Simulation summary

amorphous InGaZnO4 of low density (4.75 g/cm³), Zn atom (bonded to 4 O at 1.91 to 2.32 Å), defect-free, quenched sample 3 / LAK on r2SCAN geometries (remark: such values missed their lab check; a learned potential made the glass) / ⁶⁷Zn quadrupolar coupling constant C_Q: 35.4 MHz
hydroxylated α-cristobalite SiO2(101) (single silanols, 4.9 OH/nm²), surface O atom (bonded to H and Si, and to Al of the adsorbate; donating an H bond to O; 0.1 Å below the adsorbate-free surface's top heavy atom) beside intact adsorbed Al(iBu)3, adsorbed at a surface density of 0.61 × 10¹⁴ per cm² / r2SCAN+rVV10 / internuclear distance of the oxygen-hydrogen bond: 0.98 Å / internuclear distance of the oxygen-silicon bond: 1.66 Å / bond length between surface O and adsorbate Al: 1.97 Å / H···O distance as donor D in D–H···O: 1.99 Å